Computed values

compound	system	theory	remark	result
the reactant complex of the gas-phase protolysis Ru(EtCp)(dmpd) + HCOOH → Ru(EtCp)(HCOO) + Hdmpd	singlet; Hdmpd: 2,4-dimethyl-1,3-pentadiene, dmpd: 2,4-dimethylpentadienyl	PBE0-D3(BJ)//ωB97X-D3(BJ)	not checked against measurements	enthalpy at 298 K relative to the separated reactants -38.5 kJ/mol
bare (0001) surface of α-Al$_{2}$O$_{3}$	C atom (bonded to H, C and S; C-C 1.39 Å, C-S 1.70 Å) of intact adsorbed thiophene, coverage 0.73 per nm²	r²SCAN ΔSCF on r²SCAN+rVV10 geometries	its lab check passed, but had no case like this	core-level C 1s binding energy (from the vacuum level of the adsorbate-free surface, calibrated to one measured line) 290.97 eV
the gas-phase reaction In(NEt2)3 → In(NHEt)(NEt2)2 + C2H4	-	ωB97M-V//PBE0-D3(BJ)	not checked against measurements	activation enthalpy at 298 K (one step) 256.4 kJ/mol; Gibbs energy of activation at 298 K and 1 bar (one step) 255 kJ/mol; Gibbs energy of activation at 500 K and 1 bar (one step) 254 kJ/mol; Gibbs energy of activation at 700 K and 1 bar (one step) 254 kJ/mol
sublimation of 2 mol of solid NbOCl$_{3}$ to 1 mol of gaseous Nb$_{2}$Cl$_{6}$O$_{2}$	chain structure, space group P-421m, 4 formula units per primitive cell	rev-vdW-DF2	this method missed its lab check on differences between like compounds; probably too high, as the crystal has no thermal expansion or disorder; the crystal's vibrations may need more k-points	sublimation entropy at 298 K and 1 bar 258 J/(mol K)
aqueous-phase ligand exchange [Cu(H$_{2}$O)$_{4}$]⁺ + C$_{2}$H$_{3}$O$_{2}$⁻ → [Cu(C$_{2}$H$_{3}$O$_{2}$)(H$_{2}$O)] + 3 H$_{2}$O	ligand, in any protonation state: acetate	ωB97M-V/C-PCM//B3LYP-D4 with no outer waters	the same calculation in ωB97M-V/SMD missed its lab check	log10 of the binding constant at 25 °C 8.7
hcp Tl	r2SCAN structure	PBEsol + Boltzmann transport with a constant relaxation time	the same calculation in r2SCAN missed its lab check on Hall coefficients for a constant mean free path	ordinary weak-field Hall coefficient at 295 K (negative if electron-like) (field along a) -1.43 ×10⁻¹⁰ m³/C; ordinary weak-field Hall coefficient at 295 K (negative if electron-like) (field along c) -0.958 ×10⁻¹⁰ m³/C; ordinary weak-field Hall coefficient at 295 K (negative if electron-like) (averaged over directions) -1.27 ×10⁻¹⁰ m³/C
splitting of adsorbed CH$_{3}$C into adsorbed CH$_{2}$C and one hydrogen adatom on the silicon-terminated (10-11) plane of hexagonal MoSi$_{2}$	-	r²SCAN+rVV10//rev-vdW-DF2	the same calculation in rev-vdW-DF2 missed its lab check	activation barrier from the adsorbed reactant 0.45 eV
amorphous Si2N2O with 1.7 NH2, 3.4 OH and 3.4 NH per nm²	reaction O-[C3H9Si]* + MoO2Cl2 → O-MoOCl2(O[C3H9Si])* at a full inhibitor layer of (dimethylamino)trimethylsilane (bound by SiMe3(NMe2) + H* → SiC3H9* + C2H7N; 2.5 per nm²), 1.18 nm² cell	optB88-vdW//r²SCAN+rVV10	not checked against measurements; its edge-sharing tetrahedra may be unusually reactive; one patch of a glass that a learned potential made; the slab has a lower form	transition-state energy (relative to the separated reactants) 1.26 eV; activation barrier (from the adsorbed state) 1.80 eV; reaction energy (from the separated reactants to the adsorbed products) -0.26 eV
As-doped 2H-MoSe$_{2}$ (P63/mmc, 6.25% of Se sites substituted, 2.0×10²¹ cm⁻³)	bulk layered crystal, periodic array of neutral dopants, at the undoped r2SCAN+rVV10 lattice, no spin-orbit coupling	LAK on r²SCAN+rVV10 geometries	not checked against measurements	number of free holes per dopant 1
amorphous InGaZnO4 (cooled at 270 K/ps)	O atom (bonded to 3 In; 3.07 Å from the defect) at an O vacancy (charge +2; the missing O was bonded to 1 In, 1 Ga and 2 Zn; nearest metals In at 2.2 Å, Ga at 2.4 Å, Zn at 2.4 Å, Zn at 2.5 Å and In at 3.6 Å)	HSE06 on r²SCAN geometries	such values missed their lab check; a learned potential made the glass	quadrupole coupling C_Q of ¹⁷O 5.07 MHz
gas-phase bond fission of TaBr$_{5}$ yielding TaBr$_{4}$ + Br	-	B2GP-PLYP-D3(BJ)//ωB97X-D3(BJ)	not checked against measurements	bond dissociation energy at 0 K 3.03 eV
aqueous [Zr(C$_{3}$H$_{2}$O$_{4}$)$_{2}$(H$_{2}$O)$_{4}$] complex	square antiprismatic, singlet, ligand bound by 4 carboxyl O; ligand, in any protonation state: malonate	B3LYP-D4/C-PCM with no outer waters	-	shortest bond length from Zr to the ligand's carboxyl O 2.105 Å; longest bond length from Zr to the ligand's carboxyl O 2.137 Å; shortest bond length from Zr to water 2.304 Å; longest bond length from Zr to water 2.359 Å